* K3 Na1 Np2 O6 in C2/m, no. 12: r2SCAN meta-GGA volumetric mass density 5.92 g/cm^3, E_coh 5.10 eV atom⁻¹
* N3 Sn1 Sr2 Y1 in P21/m, no. 11: r2SCAN meta-GGA volumetric mass density 5.46 g/cm^3, E_hull (compound itself excluded from the hull) 19 meV/atom, E_coh 4.67 eV atom⁻¹